{"formula": "TiRu2Si", "sg": "Fm-3m", "case": "(110) surface, 14.7 Å film", "xc": "DFT-HSE06", "remark": "doubtful: it includes the strain energy of another functional's geometry", "surface energy per unit area [J m-2]": 2.97}
{"formula": "Al4Cu3Mn", "sg": "P4/mmm", "case": "neutral missing Cu atom (8-fold site), 32-atom cell", "xc": "DFT-r2SCAN", "density of states within about 0.4 eV of the Fermi energy [states/eV per atom]": 0.261, "spin polarization ratio near the Fermi energy [%]": -14.65, "total spin magnetic moment of the cell [Bohr magnetons]": 11.83, "highest spin moment of any atom [Bohr magnetons]": 3.150}
{"formula": "InSnRbCl6 (11-20) surface", "sg": "P312", "case": "7.0 Å film", "xc": "optB88-vdW", "remark": "doubtful: it includes the strain energy of another functional's geometry", "surface energy per unit area [J m-2]": 0.19}
{"formula": "Sn2CdZnO6", "sg": "R3", "xc": "DFT-PBEsol", "effective mass of electrons [mₑ]": 0.16}
{"formula": "Pb2ZnCdCs4", "sg": "C2/m", "case": "Hg substituting for Zn, 1 in 4", "xc": "DFT-r2SCAN", "unit-cell edge length a [Å]": 8.650, "lattice parameter b [Å]": 12.12, "c lattice constant [Å]": 7.180, "average distance from the dopant site to its 2 nearest neighbors [Å]": 2.840, "relative variation of the volume per atom [%]": 0.684}
{"formula": "V3Ta2TiC3", "sg": "P3m1", "case": "Mn substituting for vanadium (site 1 of 3), 1 in 12", "xc": "DFT-r2SCAN", "unit-cell edge length a [Å]": 2.994, "c lattice constant [Å]": 14.12, "average distance from the dopant site to its 3 nearest neighbors [Å]": 2.044, "relative variation of the volume per atom [%]": -0.065}
{"formula": "La6YS8", "sg": "I4/mmm", "case": "neutral S vacancy (6-fold site), 30-atom cell", "xc": "r2SCAN+SOC", "density of states within about 0.4 eV of the Fermi energy [states/eV per atom]": 0.431}
{"formula": "CuPd9Zr2", "sg": "P4/mmm", "xc": "vdW-DF2", "density of states within about 0.4 eV of the Fermi energy [states/eV per atom]": 0.606}
{"formula": "Ga3AlP2As2", "sg": "Fmm2", "xc": "GFN1-xTB (tight binding)", "Voigt–Reuss–Hill shear modulus [GPa]": 32.56, "Young's modulus (Voigt–Reuss–Hill average) [GPa]": 82.70, "ν (Hill average)": 0.270, "H_V (empirical estimate) [GPa]": 4.917, "polycrystalline P-wave velocity [km/s]": 5.022, "transverse sound velocity v_t of the polycrystalline aggregate [km/s]": 2.819}
{"formula": "ordered WS1.5Se0.5", "sg": "P2/m", "xc": "r2SCAN+D3(BJ)", "calculated energy gap [eV]": 1.05}
{"formula": "ZnPd7Sb2As2", "sg": "C2/m", "case": "Ga substituting for Zn, 1 in 4", "xc": "PET-OMat-S (machine-learned potential)", "energy of substitution [eV]": -0.57}
{"formula": "Cd2PbSe3 (010) surface", "sg": "C2/c", "case": "6.2 Å film", "xc": "HSE12", "ionisation energy [eV]": 5.03}
{"formula": "CuBa2TeO6", "sg": "I4/mmm", "case": "Nb substituting for Te, 1 in 4", "xc": "TM", "remark": "doubtful: it includes the strain energy of another functional's geometry", "energy of substitution [eV]": -4.59}
{"formula": "In3BNP3", "sg": "Cm", "xc": "DFT-r2SCAN", "mass per unit volume [g/cm³]": 5.102, "mean nearest-neighbour distance [Å]": 1.996, "unit-cell edge length a [Å]": 7.558, "lattice parameter b [Å]": 7.668, "c lattice constant [Å]": 6.309, "cell angle beta (conventional cell) [deg]": 124.6}
{"formula": "Rb7CsAs2I2", "sg": "Pm", "xc": "DFT-r2SCAN", "average distance from Cs to the nearest atom [Å]": 3.676, "average distance from Rb to the nearest atom [Å]": 3.432}
{"formula": "InZn2AuLa (100) surface", "sg": "I-4m2", "case": "4.4 Å film", "xc": "DFT-r2SCAN", "surface energy per unit area [J m-2]": 0.95}
{"formula": "ZrPtS3Te", "sg": "P3m1", "case": "Sb substituting for Pt, 1 in 4", "xc": "r2SCAN+rVV10", "calculated maximum gap around the Fermi energy [eV]": 0.240, "calculated HOMO-LUMO energy gap ΔE_HL [eV]": 0.000}
{"formula": "ZnSbTe2Cl", "sg": "C2/m", "xc": "DFT-r2SCAN", "formation energy per atom [eV atom⁻¹]": -0.44}
{"formula": "V2Mg2CaO8", "sg": "R3m", "xc": "DFT-HSE06", "calculated energy gap [eV]": 4.56}
{"formula": "Mg5Sc3", "sg": "Cmmm", "xc": "optPBE-vdW", "density of states within about 0.4 eV of the Fermi energy [states/eV per atom]": 0.899}
{"formula": "Y3GaSi3", "sg": "Imm2", "xc": "HISS", "calculated energy gap [eV]": 0.00}
{"formula": "ordered W0.4Mo0.6 (110) surface", "sg": "I4/mmm", "case": "8.9 Å film", "xc": "r2SCAN+SOC", "density of states within about 0.2 eV of the Fermi energy [states/eV per atom]": 0.743}
{"formula": "Sc4C2F (11-20) surface", "sg": "R-3m", "case": "4.9 Å film", "xc": "DFT-PBEsol", "density of states within about 0.2 eV of the Fermi energy [states/eV per atom]": 0.829}
{"formula": "V2HfSrO8", "sg": "P-1", "case": "neutral missing O atom (site 2 of 3), 36-atom cell", "xc": "DFT-HSE06", "remark": "doubtful: two programs disagree under PBEsol", "calculated maximum gap around the Fermi energy [eV]": 2.522, "total spin magnetic moment of the cell [Bohr magnetons]": 2, "highest spin moment of any atom [Bohr magnetons]": 1.327}